Ca₂PtSi [R3m], neutral Si vacancy, 28-atom host supercell by DFT-HSE06 → density of states N(E) averaged over approximately EF ± 0.4 eV 0.503 states/eV per atom
PdCuBr6 [C2/m] by r2SCAN+D3(BJ) → length of lattice vector a 6.620 Å, lattice parameter b 10.59 Å, c-axis length 6.312 Å, crystal density 5.003 g/cm^3, mean nearest-neighbour distance 2.465 Å, mean separation ⟨d⟩ between copper and its 4 closest neighbors 2.443 Å